Calculated properties

According to HISS, an As-for-O substitution in α-quartz silicon dioxide (net magnetization 1 μB (q = +2), 0 μB (q = +1), metastable geometry for q = +1) (remark: it has rearranged away from the named sites; a lower state was found; such values missed their lab check) has a relaxation energy (charge +2, from the geometry of charge +1) of 1.03 eV, a Huang Rhys factor (charge +2, from the geometry of charge +1) of 22, an effective phonon energy (charge +2, along the +2/+1 configuration coordinate) of 36 meV, a relaxation energy (charge +1, from the geometry of charge +2) of 1.04 eV, a Huang Rhys factor (charge +1, from the geometry of charge +2) of 23 and an effective phonon energy (charge +1, along the +2/+1 configuration coordinate) of 35 meV.
According to DD-r2SCAN, interstitial Si in 4H-SiC (space group P63mc) (net spin 1 μB at charge +3 and 0 μB at charge +2) (remark: one charge is never the lowest (negative U); such values missed their lab check) has a relaxation energy (charge +3, from the geometry of charge +2) of 0.39 eV, a Huang Rhys factor (charge +3, from the geometry of charge +2) of 4.9, an effective phonon energy (charge +3, along the +3/+2 configuration coordinate) of 72 meV, a relaxation energy (charge +2, from the geometry of charge +3) of 0.37 eV, a Huang Rhys factor (charge +2, from the geometry of charge +3) of 4.7 and an effective phonon energy (charge +2, along the +3/+2 configuration coordinate) of 70 meV.
At the DD-r2SCAN level, a substitutional C dopant next to a substitutional Zn dopant in c-silicon (M_tot = 2 μ_B at q = 0, M_tot = 1 μ_B at q = -1) (remark: the spin is unsure; such values missed their lab check) shows a relaxation energy (charge 0, from the geometry of charge -1) of 0.12 eV, a Huang Rhys factor (charge 0, from the geometry of charge -1) of 5.3, an effective phonon energy (charge 0, along the 0/-1 configuration coordinate) of 23 meV, a relaxation energy (charge -1, from the geometry of charge 0) of 0.15 eV, a Huang Rhys factor (charge -1, from the geometry of charge 0) of 5.8 and an effective phonon energy (charge -1, along the 0/-1 configuration coordinate) of 26 meV.
According to HISS, Fe on In's site in bixbyite In2O3 (space group Ia-3) (on the In site with 6 O neighbours at a mean 2.18 Å, net spin 3 μB at charge +2 and 4 μB at charge +1, in a metastable form at charge +1) (remark: a lower electronic state was found; such values missed their lab check) has a relaxation energy (charge +2, from the geometry of charge +1) of 0.86 eV, a Huang Rhys factor (charge +2, from the geometry of charge +1) of 22, an effective phonon energy (charge +2, along the +2/+1 configuration coordinate) of 33 meV, a relaxation energy (charge +1, from the geometry of charge +2) of 1.15 eV, a Huang Rhys factor (charge +1, from the geometry of charge +2) of 30 and an effective phonon energy (charge +1, along the +2/+1 configuration coordinate) of 34 meV.
According to DFT-HSE06, a Cr-for-Si substitution in zincblende Si₀.₅Ge₀.₅ (alloy with ordered site occupancy, spin-only moment 2 μ_B at charge state 0, 3 μ_B at charge state -1) (remark: may be a broken-symmetry spin state; such values missed their lab check) has a relaxation energy (charge 0, from the geometry of charge -1) of 0.14 eV, a Huang Rhys factor (charge 0, from the geometry of charge -1) of 12, an effective phonon energy (charge 0, along the 0/-1 configuration coordinate) of 12 meV, a relaxation energy (charge -1, from the geometry of charge 0) of 0.13 eV, a Huang Rhys factor (charge -1, from the geometry of charge 0) of 11 and an effective phonon energy (charge -1, along the 0/-1 configuration coordinate) of 11 meV.
At the DFT-HSE06 level, a F-for-O substitution in m-hafnia (on O bonded to 3 Hf at 2.08 Å on average, magnetization 0 μB per cell at charge +1 and 1 μB per cell at charge 0) (remark: from an extrapolated curve; such values missed their lab check) shows a relaxation energy (charge 0, from the geometry of charge +1) of 0.71 eV and a Huang Rhys factor (charge 0, from the geometry of charge +1) of 18.
According to HISS, interstitial Ru in wurtzite gallium(III) nitride (space group P6₃mc) (M_tot = 0 μ_B at q = +2, M_tot = 1 μ_B at q = +1) (remark: one charge is never the lowest (negative U); such values missed their lab check) has a relaxation energy (charge +2, from the geometry of charge +1) of 1.00 eV, a Huang Rhys factor (charge +2, from the geometry of charge +1) of 26, an effective phonon energy (charge +2, along the +2/+1 configuration coordinate) of 36 meV, a relaxation energy (charge +1, from the geometry of charge +2) of 0.95 eV, a Huang Rhys factor (charge +1, from the geometry of charge +2) of 25 and an effective phonon energy (charge +1, along the +2/+1 configuration coordinate) of 34 meV.
According to HISS, the N self-interstitial in beta-silicon nitride (space group P6₃/m) (net magnetization 0 μB (q = -1), 1 μB (q = -2), metastable geometry for q = -1) (remark: one charge is never the lowest (negative U); such values missed their lab check) has a relaxation energy (charge -1, from the geometry of charge -2) of 2.69 eV, a Huang Rhys factor (charge -1, from the geometry of charge -2) of 51, an effective phonon energy (charge -1, along the -1/-2 configuration coordinate) of 50 meV, an effective phonon energy (charge -2, along the -1/-2 configuration coordinate) of 62 meV and an emission width at 0 K (hole capture at charge -2) of 0.68 eV.
At the DFT-HSE06 level, Zn on the Ga site next to interstitial H in IGZO (space group P2/m) (cation-ordered structure, total magnetic moment 1 μB for q = +1 and 0 μB for q = 0) (remark: from an extrapolated curve; such values missed their lab check) shows a relaxation energy (charge +1, from the geometry of charge 0) of 0.69 eV and a Huang Rhys factor (charge +1, from the geometry of charge 0) of 23.
At the DD-r2SCAN level, a N-for-O substitution in β-gallium(III) oxide (on O bonded to 3 Ga at 1.87 Å on average, magnetization 0 μB per cell at charge +1 and 1 μB per cell at charge 0) (remark: a lower electronic state was found; from an extrapolated curve; such values missed their lab check) shows a relaxation energy (charge 0, from the geometry of charge +1) of 4.44 eV and a Huang Rhys factor (charge 0, from the geometry of charge +1) of 120.
According to DFT-r2SCAN, interstitial Ru in corundum (aluminum oxide) (M_tot = 1 μ_B at q = +1, M_tot = 2 μ_B at q = 0) (remark: the spin is unsure; such values missed their lab check) has a relaxation energy (charge +1, from the geometry of charge 0) of 1.55 eV, a Huang Rhys factor (charge +1, from the geometry of charge 0) of 22, an effective phonon energy (charge +1, along the +1/0 configuration coordinate) of 65 meV, a relaxation energy (charge 0, from the geometry of charge +1) of 1.59 eV, a Huang Rhys factor (charge 0, from the geometry of charge +1) of 23 and an effective phonon energy (charge 0, along the +1/0 configuration coordinate) of 61 meV.